## BaSrSnGe in Amm2
PET-OMat-S (machine-learned potential) results
compression modulus: 30 GPa

## Ca2GeSe3 in P-3m1, No. 164
PET-OMAD-S (machine-learned potential) results
compression modulus: 52 GPa

## MgCo3Mn6O16 in P3m1
DFT (PBEsol) results
remark: not the ground state
compression modulus: 173 GPa

## MgThBr6 in P-31m, No. 162
rVV10 results
compression modulus: 14 GPa

## SrThBr6 in C2/m, No. 12
PET-MAD-S 1.6+D3(BJ) (machine-learned potential) results
compression modulus: 15 GPa

## Nb2CrMo3 in R-3m, No. 166
SevenNet-0 (machine-learned potential) results
compression modulus: 174 GPa

## Co2PtNiAl2 in P4mm
DFT (PBEsol) results
compression modulus: 204 GPa

## SrPtAl3 in I4mm, No. 107
DFT (PBEsol) results
compression modulus: 81 GPa